DFT results

crystal  case  functional  remark  result
clean GaN(10-10)  reaction SiH4(g) → SiH3* + H* (dissociative adsorption; SiH3 goes to the N atom and H to the Ga atom) at two bonded surface atoms (bare Ga and bare N), 1.32 nm² cell  r²SCAN+rVV10  not checked against measurements  precursor-state adsorption energy before reaction (negative = bound) -0.49 eV; energy of the product relative to the separated reactants -2.53 eV
α-cristobalite SiO2(101) with 4.9 single silanols per nm²  etch step (*O)3Si(CH3) + H(g) → (*O)3Si(CH2•) + H2(g) (H• taking H), 1.63 nm² cell  transition-state theory on rev-vdW-DF2//r²SCAN+rVV10  r2SCAN+rVV10 missed its lab check on barriers; semilocal DFT tends to lower or remove radicals' barriers  base-10 logarithm of the reaction rate in s⁻¹ per unoccupied site, starting from the gaseous reactant at 1 Torr and 25 °C 4.1; base-10 logarithm of the reaction rate in s⁻¹ per unoccupied site, starting from the gaseous reactant at 1 Torr and 250 °C 4.7; base-10 logarithm of the reaction rate in s⁻¹ per unoccupied site, starting from the gaseous reactant at 1 Torr and 600 °C 5.0
OH-terminated amorphous Al<sub>2</sub>O<sub>3</sub> (7.2 OH nm⁻²)  reaction O-H* + MoCl5 → O-MoCl4* + HCl at a full inhibitor layer of methanethiol (bound by MeSH + OH* → CH3S* + H2O; 4.5 per nm²), less one molecule per cell,, 1.11 nm² supercell  optB88-vdW//r²SCAN+rVV10  not checked against measurements; one patch of a glass that a learned potential made; the slab has a lower form  ΔE<sub>rxn</sub> (separated reactants → separated products) -0.40 eV
gas-phase reaction InH2(OEt) → InH2 + OEt  -  a collision-limit estimate on CCSD(T)//PBE0-D3(BJ)  not checked against measurements  log10 of the upper limit to the high-pressure-limit rate constant (s⁻¹) at 200 °C -18.7; log10 of the upper limit to the high-pressure-limit rate constant (s⁻¹) at 300 °C -12.3; log10 of the upper limit to the high-pressure-limit rate constant (s⁻¹) at 400 °C -7.7
reaction Rh(MeCp)* + O* → Rh(cyclo[C(CH2)CHCHCHCH])* + OH* on Rh(111)  -  harmonic transition-state theory on r²SCAN+rVV10//rev-vdW-DF2  the same calculation in rev-vdW-DF2 missed its lab check on barriers; the barrier may be too low, as DFT didn't follow the whole path; the slab's lower magnetic state isn't used  log10 of the forward rate constant in site⁻¹ s⁻¹ at 200 °C and unit coverages 1.5; log10 of the forward rate constant in site⁻¹ s⁻¹ at 300 °C and unit coverages 3.4; log10 of the forward rate constant in site⁻¹ s⁻¹ at 400 °C and unit coverages 4.7; log10(k<sub>rev</sub>/s⁻¹) at 300 °C, per site at unit coverages 2.7
H-terminated Si(001)-(2×1) stepped surface whose SB step edges are not rebonded  reaction H* + H* → H2(g) (recombinative desorption) at two neighbouring atoms of a step's edge (Si-H and Si-H), 4.73 nm² surface cell  transition-state theory on r²SCAN+rVV10  this method missed its lab check on barriers; a spin crossing wasn't calculated  log10 of the rate constant in s⁻¹ at 400 °C -3.7; log10 of the rate constant in s⁻¹ at 600 °C 0.4; log10 of the rate constant in s⁻¹ at 800 °C 2.9; log10 of the rate constant in s⁻¹ at 1000 °C 4.7
amorphous InGaZnO<sub>4</sub> (a-InGaZnO<sub>4</sub>)  O atom (bonded to 1 In and 3 Zn; 2.56 Å from the defect) at interstitial H (charge -1; as H on metal; nearest metals Zn at 1.8 Å, Ga at 1.8 Å, In at 2.1 Å, In at 2.7 Å and Zn at 3.1 Å)  LAK on r²SCAN geometries  such values missed their lab check; a learned potential made the glass; usually not the lowest form at this charge; the sign means little, as η is near 1  nuclear quadrupole coupling constant C_Q of ¹⁷O -1.95 MHz
CCCC(CF2)O adsorbed on Al-terminated θ-CuAl2(001)  -  RPBE//rev-vdW-DF2  the same calculation in rev-vdW-DF2 missed its lab check  E<sub>f</sub> (vs. CH<sub>4</sub>(g), H<sub>2</sub>O(g), HF(g), H<sub>2</sub>(g)) 9.97 eV
Zn atom dissolved interstitially in amorphous Al<sub>3</sub>O<sub>3</sub>N  charge state +2, E<sub>F</sub> at midgap, averaged over the lowest-energy site of each cell  r²SCAN+rVV10 on r²SCAN geometries  not checked against measurements; a learned potential made the glass; the glass settled further in some cells  heat of solution relative to bulk Zn 1.18 eV; dissolution energy with respect to a free Zn atom -0.51 eV
BSG (Si<sub>30</sub>B<sub>8</sub>O<sub>72</sub>, B:Si = 4:15)  one H2 molecule, site of lowest insertion energy in one supercell, nearest atom of the unperturbed glass 2.98 Å from its center, tightest contact H–O 2.68 Å, thermal motion neglected  r²SCAN+rVV10  the glass is a bond-switching model  highest harmonic frequency of the guest (host atoms fixed) 4360 cm⁻¹; 2nd highest harmonic vibrational wavenumber of the guest in the rigid glass 260 cm⁻¹; rigid-host harmonic frequency ω of guest mode 3 (in descending order of frequency) 250 cm⁻¹; 4th highest harmonic vibrational wavenumber of the guest in the rigid glass 150 cm⁻¹; 5th highest harmonic vibrational wavenumber of the guest in the rigid glass 120 cm⁻¹
Nb(110) with 3.3 F/nm² on the terrace  etch step *NbOF + *F → NbOF2(g) (the Nb is an adatom, and takes F from the terrace), 1.23 nm² surface cell  RPBE//r²SCAN+rVV10  not checked against measurements; the open-shell product is less sure  reaction energy to the separated products 2.94 eV
Al(CH3CH(CH2)CH3)2(CH3) adsorbed on Al-terminated Al3Ta(110)  -  detailed balance with unit sticking on r²SCAN+rVV10//rev-vdW-DF2  the same calculation in rev-vdW-DF2 missed its lab check on binding energies; a bond is so stretched that an adsorbate may be little more than its pieces  log10 of the thermal desorption rate constant k<sub>des</sub> in s⁻¹ at 200 °C 2.6; log10 of the thermal desorption rate constant k<sub>des</sub> in s⁻¹ at 300 °C 5.6; log10 of the thermal desorption rate constant k<sub>des</sub> in s⁻¹ at 400 °C 7.6
gas-phase dissociation Hguan⁺ → (CH3)2CHNHC(N(CH3)2)NC(CH3)2⁺ + H  parent molecule: N,N'-diisopropyl-N'',N''-dimethylguanidine  ωB97M-V//ωB97X-D3(BJ)  not checked against measurements  D(0 K) 0.80 eV
the Σ67 (337)[1-10] symmetric tilt grain boundary in rock-salt TaC  -  LAK + Landauer transport  the same calculation in r2SCAN missed its lab check on pure metals' clean boundaries  RA product 1.80 fΩ m²; electron reflection coefficient R (mean) 66.4 %; Landauer conductance per unit area 0.3694 ×10¹⁵ S/m²
bare W(110)  reaction Ru(tmm)(CO)3 → C7H5O3Ru* + H* (by C-H scission; Ru(tmm)(CO)3 = tricarbonyl(trimethylenemethane)ruthenium) at a full inhibitor layer of aniline (bound by aniline → C6H6N* + ½ H2; 2.0 per nm²), 1.48 nm² cell, gas at 10 Pa  transition-state theory on rev-vdW-DF2//r²SCAN+rVV10  not checked against measurements; assumes that the H is carried off; no path to this product was searched; with estimated vibrations  log10 of the net turnover frequency in s⁻¹ at 150 °C, neglecting competing reactions -29.2; log10 of the net turnover frequency in s⁻¹ at 250 °C, neglecting competing reactions -21.1; log10 of the net turnover frequency in s⁻¹ at 350 °C, neglecting competing reactions -15.6
reaction MoO2(acac)2(g) + 2 O2(g) → Mo(s) + 10 CO(g) + 7 H2(g)  acac: acetylacetonate  rev-vdW-DF2  this method missed its lab check, putting depositions too far uphill  reaction energy without zero-point or thermal corrections 7.54 eV; ΔG<sub>rxn</sub> (200 °C, each gas at 1 bar) -3.99 eV; ΔG<sub>rxn</sub> (300 °C, each gas at 1 bar) -5.99 eV; ΔG<sub>rxn</sub> (400 °C, each gas at 1 bar) -7.98 eV
L10 TiAl(111) with one adsorbed Cl atom per cell  surface cell area 111 Å²  r²SCAN + Boltzmann transport  this method missed its lab check on pure metals  1 − p, with p the Fuchs specularity parameter (0 for specular reflection) 0.827; (ρ<sub>film</sub> − ρ<sub>0</sub>)·t/2 for a thick film with two identical surfaces, averaged over current directions 15.09 μΩ cm nm; thickness-normalized surface resistivity contribution, Δρ·t per surface, thick film, [1-10] current direction 11.51 μΩ cm nm; thickness-normalized surface resistivity contribution, Δρ·t per surface, thick film, [11-2] current direction 18.66 μΩ cm nm; defect cross-section for diffuse scattering 0.1 Å²; excess ρ·t over the clean surface for a normalized defect density of 1 nm⁻² 0.02 μΩ cm nm
clean (-111) face of HfO<sub>2</sub> in the monoclinic phase  C atom (bonded to 4 F) of intact adsorbed CF4, at a coverage of 0.76/nm²  r²SCAN ΔSCF on r²SCAN+rVV10 geometries  not checked against measurements; less sure, as electrons probably drifted into a level that the hole pulls down  carbon 1s core-electron binding energy shift (ΔCEBE) from C bonded to 4 F in gaseous CF<sub>4</sub> -0.40 eV; C 1s core-level shift minus its initial-state part, relative to C bonded to 4 F in gas-phase CF<sub>4</sub> -1.37 eV
single Cu adatom at a close-packed Cu(100) step with In occupying half of the edge sites in alternation  -  r²SCAN+rVV10  the adatom is metastable, as it's lower once it enters or rearranges the surface; the added element's arrangement is assumed  energy at the lower step edge relative to the terrace -0.486 eV
amorphous SiO_x (x = 1.75) in a supercell of composition Si<sub>40</sub>O<sub>70</sub>  reaction Si-O + HF → Si-F + H-O of one molecule with one Si-O bond, in the transition-state structure for one 1.63 Å bond of the attacked SiO4 unit, selected for a low-energy TS, the leaving O bridging 2 Si at an angle of 119°  r²SCAN+rVV10  the glass is a bond-switching model; the attacked bond doesn't fully break  imaginary wavenumber ν̃‡ with the spectator glass atoms fixed 603 cm⁻¹; leaving-group distance d(Si–O_lg) at the attacked Si 1.74 Å; separation between the Si under attack and the incoming molecule's F 2.02 Å; F–H distance (F from the molecule, H the transferred atom) 1.26 Å; distance between the leaving O and the transferred H 1.13 Å
diffusion of the Al vacancy along the coincidence interface of RuAl(110) with Si-terminated 3C-SiC(111)  matched at 13:20 surface cells, rotated by 16.1°, SiC strained by 0.8% and -1.3%  DFT-PBEsol  the same calculation in r2SCAN missed its lab check; an idealized interface; not relaxed in its magnetic state  E<sub>segr</sub> vs the same defect in bulk RuAl (<0 = bound) -1.48 eV
reaction Ti(N(CH3)2)2* → Ti(N(CH3)2)* + N(CH3)2* on Al-terminated Al3Ti(110)  -  harmonic transition-state theory on r²SCAN+rVV10//rev-vdW-DF2  the same calculation in rev-vdW-DF2 missed its lab check on barriers; the program warned about an electronic state; may include the slab's own magnetism  log10(k<sub>rev</sub>/s⁻¹) at 300 °C, per site at unit coverages 8.9
Ru⁻ + Br channel of DEA to gaseous RuBr  -  B2GP-PLYP-D3(BJ)//ωB97X-D3(BJ)  not checked against measurements; an atom's spin-orbit lowering may be too small  reaction threshold energy from thermochemistry at 0 K 2.38 eV
rs-Al<sub>0.75</sub>Sc<sub>0.25</sub>N with 8.33 cation% Lu  fully relaxed Al<sub>32</sub>Sc<sub>12</sub>Lu<sub>4</sub>N<sub>48</sub> supercell, one special quasi-random structure  DFT-r2SCAN  the same calculation in r2SCAN+rVV10 missed its lab check  ΔE relative to wurtzite 200.9 meV per formula unit
wurtzite-structure AlN containing 16.7 at.% calcium and 16.7 at.% silicon relative to total cations  (0001) film, 0% epitaxial strain, one Al<sub>32</sub>Ca<sub>8</sub>Si<sub>8</sub>N<sub>48</sub> SQS supercell, single-domain state  DFT-r2SCAN  not checked against measurements  stress-form piezoelectric constant (e33) 0.86 C/m²; stress-form piezoelectric constant (e31) -0.58 C/m²; stress-form piezoelectric constant (e15) -0.34 C/m²; effective piezoelectric stress coefficient e<sub>31</sub>,f of a clamped film -0.87 C/m²
gas-phase dissociation Te(tBu)2 → Te(tBu) + tBu  -  PBE0-D3(BJ)//ωB97X-D3(BJ)  not checked against measurements  energy required to break the bond at T = 0 K 1.82 eV
an O vacancy with added H near the interface of amorphous HfO2 on amorphous InGaZn4O7  0.6 Å into the amorphous InGaZn4O7 from interface 1  DFT-r2SCAN  one site in one model; one charge is only metastable; the glass itself may hold the carrier; the passivant doesn't stay bonded at the defect; a nearby site is lower; a lower state of another sort isn't counted; includes a wider rearrangement of the stack; its depth differs with its charge; the same calculation in HSE06 missed its lab check  (+3/+1) charge transition level above the a-InGaZn<sub>4</sub>O<sub>7</sub> VBM 2.20 eV
*HN(CH<sub>3</sub>)<sub>2</sub> → *CH<sub>3</sub>NHCH<sub>2</sub> + *H on the Al/Co-terminated CoAl(110) facet  -  harmonic transition-state theory on optB88-vdW//rev-vdW-DF2  the same calculation in rev-vdW-DF2 missed its lab check on barriers  log10 of the rate constant of the forward reaction in s⁻¹ at 200 °C 6.0; log10 of the rate constant of the forward reaction in s⁻¹ at 300 °C 7.2; log10 of the rate constant of the forward reaction in s⁻¹ at 400 °C 8.0; log10(k<sub>rev</sub>/s⁻¹) at 300 °C, per site at unit coverages 3.9; common logarithm of the reaction probability per molecule striking the surface from the gas at 300 °C -1.2
the gas-phase reaction CH2CHC(O)CHCHCCH → CHCCHCHCO + CH2CH  -  r²SCAN-D4//PBE0-D3(BJ)  not checked against measurements  reaction enthalpy Δ<sub>r</sub>H at T = 298 K 326.7 kJ/mol
gaseous TaHCl4  name: tetrachlorohydridotantalum  ωB97M-V//ωB97X-D3(BJ)  -  Ta 5d weight in the excess-electron MO of the relaxed anion 74 %; Cl 3p weight in the excess-electron MO of the relaxed anion 20 %; fraction of the excess-electron orbital not spanned by the occupied free-atom shells at the anion equilibrium geometry 6 %; excess-electron orbital RMS radius (optimised anion) 1.6 Å
clean Ru(0001) surface  reaction Ru(dmbd)(CO)3 → Ru(dmbd)(CO)2* + CO* (Ru(dmbd)(CO)3 = tricarbonyl(2,3-dimethylbutadiene)ruthenium) at a full inhibitor layer of aniline (bound by aniline → C6H6N* + ½ H2; 1.9 per nm²), less one molecule per cell,, A = 1.57 nm², P = 10 Pa  transition-state theory on optB88-vdW//r²SCAN+rVV10  not checked against measurements; an upper limit; with estimated vibrations  log10 of the net turnover frequency in s⁻¹ at 150 °C, neglecting competing reactions 4.2; log10 of the net turnover frequency in s⁻¹ at 250 °C, neglecting competing reactions 4.1; log10 of the net turnover frequency in s⁻¹ at 350 °C, neglecting competing reactions 4.1
initially clean (10-10) surface of AlN after 2.2 N per nm² have each been replaced by 3 Cl  reaction N(surface) + 3 HCl(g) → 3 Cl(surface) + NH3(g), 0.93 nm² surface cell  rev-vdW-DF2//r²SCAN+rVV10  not checked against measurements  mean ΔE<sub>rxn</sub> from zero up to this coverage -4.71 eV; average reaction energy from 1.1 per nm² to this coverage -4.43 eV